BEEF-vdW on rescaled rev-vdW-DF2 geometries run on H at a subsurface interstitial site of Cu(100), 1.7 H atoms/nm², most stable site 2.15 to 4.3 Å deep (remark: the same calculation in rev-vdW-DF2 missed its lab check on pure metals) finished: absorption energy (H taken from gaseous ½ H2, negative if exothermic) = 0.60 eV, energy relative to H on the surface = 0.48 eV
r²SCAN+rVV10 on rescaled rev-vdW-DF2 geometries run on subsurface interstitial C under the Ir(100) surface, 1.7 C atoms/nm², most stable site up to 2.15 Å deep (remark: the same calculation in rev-vdW-DF2 missed its lab check on pure metals; the real surface reconstructs, unlike this one) finished: absorption energy (C taken from gaseous CH4 minus 2 H2, negative if exothermic) = 3.67 eV, energy relative to C on the surface = 2.72 eV
r²SCAN+rVV10 on rescaled rev-vdW-DF2 geometries run on atomic hydrogen occupying a subsurface interstice of the stepped Mo(321) facet, 1.8 H atoms/nm², most stable site up to 2.15 Å deep (remark: the same calculation in rev-vdW-DF2 missed its lab check on pure metals) finished: absorption energy (H taken from gaseous ½ H2, negative if exothermic) = 0.54 eV, energy relative to H on the surface = 1.42 eV
BEEF-vdW on rescaled rev-vdW-DF2 geometries run on subsurface B interstitial at the Si-terminated C54 TiSi2(111) surface, axes a < b < c, 1.5 B atoms/nm², most stable site 2.15 to 4.3 Å deep (remark: the same calculation in rev-vdW-DF2 missed its lab check on pure metals; the clean surface is partly reconstructed) finished: absorption energy (B taken from gaseous BH3 minus 3/2 H2, negative if exothermic) = -0.03 eV, energy relative to B on the surface = 0.47 eV